- PtCd (P4/mmm): linear response in PBEsol λ_e-ph 0.15
- BeSe (P63/mmc): HSE06 calculated electronic band gap 1.04 eV; vs experiment: BeSe (F-43m): band gap = 4.2 eV
- tetragonal yttrium oxyiodide (P4/nmm, no. 129): r2SCAN+D4 conduction-band density of states effective mass 6.00 mₑ, minimum CB to CB+1 separation ΔE_min around the CBM 0.00 eV, minimum directional electron effective mass 1.29 mₑ, largest principal value of the conduction-band effective mass tensor 2.29 mₑ, energy separation to the next conduction band at the CBM 0.01 eV, hole density-of-states effective mass 3.88 mₑ
- cubic sodium hexafluorotantalate (Fm-3m, no. 225): r2SCAN, of the electrons alone, at long wavelengths refractive index n 1.342, optical birefringence 0.000
- cubic potassium hexafluoronickelate (Fm-3m, no. 225): r2SCAN+rVV10 shear modulus G 15 GPa, Young modulus 38 GPa
- half-Heusler MgLiSb (F-43m, no. 216): r2SCAN+rVV10 density 3.52 g/cm^3, signed distance to the hull of all other phases (positive above) -87 meV atom⁻¹, E_coh 2.76 eV/atom
- L21 AlNbRu2: PBEsol, quasi-harmonic to first order average linear thermal expansion coefficient from 300 to 1000 K calculated with PBEsol 6.6 10⁻⁶/K, direction-averaged linear CTE at 300 K from PBEsol 6.2 10⁻⁶/K, PBEsol Grüneisen parameter γ at 300 K 1.75
- rhombohedral Sr2SbBr (R-3m, no. 166): HSE06 calculated direct band gap 1.61 eV